DFT results

DFT-PBEsol gives Cu6ZnGa (P-6m2) an average DOS within approximately ±0.2 eV of the Fermi level of 0.317 states/eV per atom.
LAK gives ordered Ta0.5Nb0.5Co2Mo (P-4m2) an average DOS within approximately ±0.2 eV of the Fermi level of 1.294 states/eV per atom.
HSE12 predicts that TiTa2Al2 (P4/mbm) (on the lattice of TiMo2Al2) has an average DOS within approximately ±0.2 eV of the Fermi level of 0.358 states/eV per atom.
r²SCAN-L gives Fe2Ni5Pt (Cmmm) an average DOS within approximately ±0.2 eV of the Fermi level of 0.947 states/eV per atom, a spin polarisation in the vicinity of the Fermi level of -66.68 % and a maximum atom-resolved spin moment of 2.966 Bohr magnetons.